First-principles data

* Zn$_2$InBi$_2$ [I4/mmm]: LDA lowest zone-centre optic mode frequency (negative when imaginary) 45.95 cm⁻¹
* InAl5NAs5 [Pmm2]: GFN1-xTB (tight binding) lowest zone-centre optic mode frequency (negative when imaginary) -41.60 cm⁻¹
* Mg$_4$Co$_2$NiZn [R-3m]: PBEsol lowest zone-centre optic mode frequency (negative when imaginary) 99.57 cm⁻¹
* MnCo$_4$Al$_2$Cd [Pmmm]: HSE06 (remark: doubtful: the cell isn't fully relaxed) lowest zone-centre optic mode frequency (negative when imaginary) -36.35 cm⁻¹